Calculated properties

- M-phase (P21/c) ZrO2 (110) film with 8 layers of metal ions and vacuum on both sides, after replacement of 3 O with 3 NH per 39 Å² on each of the two surfaces: PBEsol on r2SCAN+rVV10 geometries (remark: not checked against measurements; sensitive to the arrangement of H) magnitude of the difference between its faces' vacuum levels 0.00 eV
- GaN, Si_N, charge -1, C3v symmetry, local vibrational mode: the highest of 2, 2-fold degenerate, in a phonon gap: r2SCAN meta-GGA (remark: its lab check passed, but had no case like this) isotope shift of the harmonic wavenumber (³⁰Si in place of ²⁸Si at the defect's Si) -11.8 cm-1
- cubic Y2O3 (Ia-3), Si_i: r2SCAN with HSE06 band edges (remark: a lower state may be missing; an unsure finite-size correction; the host's gap may be too narrow) transition level above valence band (+4/+2) 3.38 eV, transition level below conduction band (+4/+2) 2.27 eV
- amorphous In-Ga-Zn oxide (In:Ga:Zn = 1:3:2), Zn atom (neighbours O at 1.96, 1.97, 1.98 and 2.04 Å; nearest metal Zn at 3.08 Å), defect-free, quenched sample 7: r2SCAN ΔSCF (remark: not checked against measurements; a learned potential made the glass) core-level Zn 2p binding-energy shift (relative to its element's mean in the defect-free film) -0.01 eV
- bare Ru(0001) slab, tricarbonyl(1,3-cyclohexadiene)ruthenium adsorbed on a full inhibitor layer of butanal (bound by butanal → C4H7O* + ½ H2; 3.8 per nm²), 1.57 nm² of surface per supercell: r2SCAN+rVV10 shortest distance from the molecule's H to an inhibitor's O 2.27 Å, height of the precursor's Ru above the undisturbed layer's top heavy atom 1.9 Å, net Bader charge of the adsorbed molecule -0.01 e
- 5-layer stack of MoS2 in AbA CaC AbA BcB CaC stacking, site letters run upward through the stack, cations lowercase and anions uppercase: rev-vdW-DF2 (remark: not checked against measurements) spacing between the facing atomic planes of layers 1 and 2 (from the bottom) 3.020 Å, spacing between the facing atomic planes of layers 2 and 3 (from the bottom) 3.019 Å, spacing between the facing atomic planes of layers 3 and 4 (from the bottom) 3.017 Å, spacing between the facing atomic planes of layers 4 and 5 (from the bottom) 3.019 Å
- dissociation of Ni(CH3N(CH3)CH2CHN(CH3)CH3)* into Ni* and CH3N(CH3)CH2CHN(CH3)CH3* on Si-terminated NiSi2(111): harmonic transition-state theory on RPBE//rev-vdW-DF2 (remark: an earlier saddle may be higher) log10 of the forward rate constant in s⁻¹ (200 °C) 7.1, log10 of the forward rate constant in s⁻¹ (300 °C) 8.3, log10 of the forward rate constant in s⁻¹ (400 °C) 9.0, log10 of the backward rate constant in s⁻¹ (300 °C, per site at unit coverages) 7.4
- RhAl (Pm-3m), free-standing 0.21 nm thick (110) film, 1 atomic layer, 300 K, current along [001]: r2SCAN meta-GGA (remark: not checked against measurements; magnetic here, unlike the bulk, perhaps spuriously) ballistic conductance per width (Fermi level shifted by -0.2 eV) 2.81 G₀/nm, ballistic conductance per width (Fermi level shifted by -0.1 eV) 2.60 G₀/nm, ballistic conductance per width (Fermi level shifted by +0.1 eV) 3.15 G₀/nm, ballistic conductance per width (Fermi level shifted by +0.2 eV) 3.24 G₀/nm
- zinc-blende BN, F_N, q = +2, defect density 1×10²⁰ cm⁻³, without phonon-carrier scattering: PBEsol (partly with r2SCAN force constants) + T-matrix and Boltzmann transport (remark: the same calculation in r2SCAN missed its lab check on dopants that give free carriers; the defect's scattering is probably a little low) reduction of the lattice thermal conductivity at 300 K 49 %, added thermal resistivity at 300 K 1.1 m K/kW
- O-site F in amorphous In-Ga mixed oxide ([In]:[Ga] = 1:1), on a host O site, original nearest neighbours Ga (1.84 Å), Ga (1.84 Å) and In (2.18 Å): HSE06 hybrid DFT (remark: a learned potential made the glass; not checked against measurements; one site in one model) reaction energy of filling the O vacancy (negative if favourable) (from ½F2, charge 0 when empty and +1 when filled, Fermi level at the conduction band minimum) -4.29 eV, reaction energy of filling the O vacancy (negative if favourable) (from ½F2, charge +2 when empty and +1 when filled, Fermi level at the conduction band minimum) -4.01 eV
- fragmentation of a free AsO molecule into atomic arsenic and the O⁻ anion upon electron capture: B2GP-PLYP-D3(BJ)//ωB97X-D3(BJ) (remark: not checked against measurements) thermochemical threshold energy at 0 K 3.54 eV
- one Ge atom filling a single Ir vacancy 0.6 Å beneath the Si-terminated (011) facet of IrSi, lattice constants ordered b < a < c, germanium displaced from the site upon relaxation: rev-vdW-DF2 (remark: this method missed its lab check on pure metals; metastable, as the impurity lies lower away from the site) substitution energy (Ge taken from solid Ge, Ir returned to solid Ir) 0.53 eV
- Mo(110) (clean surface), surface Mo atom (bonded to 10 Mo, and to 2 Cl and Mo of the adsorbate; 0.1 Å above the adsorbate-free surface's top heavy atom) beside the adsorbed product of the step MoOCl4 → MoOCl3* + Cl*, 0.89 nm⁻² coverage: PBEsol ΔSCF on r2SCAN+rVV10 geometries (remark: its lab check passed, but had no case like this; the product may have lower forms) core-level Mo 3d5/2 binding energy (from the Fermi level, calibrated to one measured line) 227.86 eV, core-level Mo 3d5/2 binding-energy shift (relative to the substrate's own line) -0.04 eV
- wurtzite CoO(0001) with 5.7 bridging OH per nm² (a model of native cobalt oxide), reaction Ru(tmm)(CO)3 → Ru(tmm)(CO)2* + CO (Ru(tmm)(CO)3 = tricarbonyl(trimethylenemethane)ruthenium) at a full inhibitor layer of acetic acid (bound by AcOH + OH* → C2H3O2* + H2O; 5.7 per nm²), less one molecule per cell,, 1.40 nm² of surface per supercell: r2SCAN+rVV10 (remark: not checked against measurements) transition-state energy (relative to the separated reactants) 1.45 eV, activation barrier (from the adsorbed state) 2.18 eV, shift of the transition-state energy by the inhibitor (inhibited less uninhibited surface, each at its best site) 0.76 eV, reaction energy (from the separated reactants to the adsorbed products) 1.02 eV, reaction energy (from the separated reactants to the separated products) 1.04 eV
- a-InGaZnO4 at a low density of 5.24 g/cm³, O atom (neighbours Ga at 1.78 Å (which has 4 O), Ga at 1.88 Å (5 O), Zn at 2.01 Å (4 O); 2.55 Å from the defect) at an O vacancy holding one H (charge -1; as H on metal; the missing O was bonded to 1 Ga and 2 Zn; nearest metals Zn at 1.6 Å, Ga at 1.7 Å, Zn at 2.1 Å, Zn at 2.8 Å and Zn at 3.7 Å): LAK on r2SCAN geometries (remark: such values missed their lab check; a learned potential made the glass; it may ionize in a larger cell; metals trap two of the electrons, and in HSE06 such forms are almost never as stable as charge +1; the sign means little, as η is near 1) quadrupole coupling C_Q of ¹⁷O 3.57 MHz, field-gradient asymmetry η 0.85
- bare W(110), surface W atom (bonded to 10 W, and to C of the adsorbate; level with the adsorbate-free surface's top heavy atom) beside intact adsorbed CO2, coverage 0.88 per nm²: RPBE ΔSCF on r2SCAN+rVV10 geometries (remark: its lab check passed, but had no case like this; at best metastable, as a reacted form is lower) core-level W 4f7/2 binding energy (from the Fermi level, calibrated to one measured line) 31.05 eV, core-level W 4f7/2 binding-energy shift (relative to the substrate's own line) -0.34 eV